Calculated properties

Q: What does r2SCAN meta-GGA give for AuKAt4O12 (C2, No. 5)?
A: The electric field gradient Vzz at K is -2.65 ×10²¹ V/m², the asymmetry parameter η of the K EFG tensor is 0.20, the magnitude of the K quadrupole coupling constant is 3.87 MHz and the highest NQR transition frequency for K is 1.95 MHz.

Q: What does r2SCAN meta-GGA give for CuBaP (P63/mmc, No. 194)?
A: The electric field gradient Vzz at Ba is -10.1 ×10²¹ V/m², the asymmetry parameter η of the Ba EFG tensor is 0.00, the magnitude of the Ba quadrupole coupling constant is 57.7 MHz, the highest NQR transition frequency for Ba is 28.8 MHz, the electric field gradient Vzz at Cu is 12.5 ×10²¹ V/m² and the asymmetry parameter η of the Cu EFG tensor is 0.00.

Task: estimate the r2SCAN meta-GGA result for CrV2Ge6 (C222, No. 21).
Answer: electric field gradient Vzz at V 0.77 ×10²¹ V/m², asymmetry parameter η of the V EFG tensor 0.26, magnitude of the V quadrupole coupling constant 0.964 MHz, highest NQR transition frequency for V 0.205 MHz, electric field gradient Vzz at Cr 0.52 ×10²¹ V/m² and asymmetry parameter η of the Cr EFG tensor 0.85

Q: What does r2SCAN+rVV10 give for Bi3CaO4Br3 (I4mm, No. 107)?
A: The electric field gradient Vzz at Ca is 1.37 ×10²¹ V/m², the asymmetry parameter η of the Ca EFG tensor is 0.00, the magnitude of the Ca quadrupole coupling constant is 1.35 MHz and the highest NQR transition frequency for Ca is 0.289 MHz.

Task: estimate the r2SCAN meta-GGA result for K2SmMoO8P (Ibca, No. 73).
Answer: electric field gradient Vzz at K -2.81 ×10²¹ V/m², asymmetry parameter η of the K EFG tensor 0.38, magnitude of the K quadrupole coupling constant 4.10 MHz, highest NQR transition frequency for K 2.10 MHz, electric field gradient Vzz at Mo 3.40 ×10²¹ V/m² and asymmetry parameter η of the Mo EFG tensor 0.63

Task: estimate the r2SCAN+rVV10 result for C10H10AgF6N4PS (P21212, No. 18).
Answer: electric field gradient Vzz at Ag -3.83 ×10²¹ V/m², asymmetry parameter η of the Ag EFG tensor 0.86, electric field gradient Vzz at P 0.32 ×10²¹ V/m², asymmetry parameter η of the P EFG tensor 0.16, electric field gradient Vzz at S -28.6 ×10²¹ V/m² and asymmetry parameter η of the S EFG tensor 0.57

Q: What does r2SCAN meta-GGA give for Co3NbB2 (P6/mmm, No. 191)?
A: The electric field gradient Vzz at Nb is -7.38 ×10²¹ V/m², the asymmetry parameter η of the Nb EFG tensor is 0.00, the magnitude of the Nb quadrupole coupling constant is 57.1 MHz, the highest NQR transition frequency for Nb is 9.51 MHz, the electric field gradient Vzz at Co is -0.66 ×10²¹ V/m² and the asymmetry parameter η of the Co EFG tensor is 0.15.

Q: What does r2SCAN+rVV10 give for InTl2K3I6 (C2/m, No. 12)?
A: The electric field gradient Vzz at Tl is -0.22 ×10²¹ V/m², the asymmetry parameter η of the Tl EFG tensor is 0.16, the electric field gradient Vzz at In is -0.075 ×10²¹ V/m², the asymmetry parameter η of the In EFG tensor is 0.44, the magnitude of the In quadrupole coupling constant is 1.39 MHz and the highest NQR transition frequency for In is 0.229 MHz.

Task: estimate the r2SCAN meta-GGA result for GaNi3Ca3 (Cmcm, No. 63).
Answer: electric field gradient Vzz at Ga 9.43 ×10²¹ V/m², asymmetry parameter η of the Ga EFG tensor 0.56, magnitude of the Ga quadrupole coupling constant 39.0 MHz and highest NQR transition frequency for Ga 20.5 MHz

Q: What does r2SCAN meta-GGA give for AlPt3B (R-3c, No. 167)?
A: The electric field gradient Vzz at Al is 2.64 ×10²¹ V/m², the asymmetry parameter η of the Al EFG tensor is 0.00, the magnitude of the Al quadrupole coupling constant is 9.36 MHz, the highest NQR transition frequency for Al is 2.81 MHz, the electric field gradient Vzz at B is 1.20 ×10²¹ V/m² and the asymmetry parameter η of the B EFG tensor is 0.00.

Q: What does r2SCAN meta-GGA give for Ti3CAsN (P-3m1)?
A: The electric field gradient Vzz at N is 0.03 ×10²¹ V/m².

Task: estimate the r2SCAN meta-GGA result for FrSbF6 (R-3).
Answer: electric field gradient Vzz at Fr 9.81 ×10²¹ V/m², asymmetry parameter η of the Fr EFG tensor 0.00, electric field gradient Vzz at Sb -1.17 ×10²¹ V/m², asymmetry parameter η of the Sb EFG tensor 0.00, magnitude of the Sb quadrupole coupling constant 15.4 MHz and highest NQR transition frequency for Sb 4.62 MHz

Q: What does r2SCAN+rVV10 give for Cs2Br3Cl6 (C2/c, No. 15)?
A: The electric field gradient Vzz at Cs is -5.20 ×10²¹ V/m², the asymmetry parameter η of the Cs EFG tensor is 0.57, the magnitude of the Cs quadrupole coupling constant is 0.431 MHz and the highest NQR transition frequency for Cs is 0.089 MHz.

Task: estimate the r2SCAN meta-GGA result for Al2Ga3Sc3 (Cmcm, No. 63).
Answer: electric field gradient Vzz at Al 1.24 ×10²¹ V/m², asymmetry parameter η of the Al EFG tensor 0.50, magnitude of the Al quadrupole coupling constant 4.39 MHz and highest NQR transition frequency for Al 1.26 MHz

Task: estimate the r2SCAN meta-GGA result for hexagonal Ir2YBa3O9.
Answer: electric field gradient Vzz at Y 0.72 ×10²¹ V/m² and asymmetry parameter η of the Y EFG tensor 0.00

Task: estimate the r2SCAN meta-GGA result for ZnIrNi (C2/m, No. 12).
Answer: electric field gradient Vzz at Zn -4.75 ×10²¹ V/m², asymmetry parameter η of the Zn EFG tensor 0.10, magnitude of the Zn quadrupole coupling constant 14.0 MHz and highest NQR transition frequency for Zn 4.19 MHz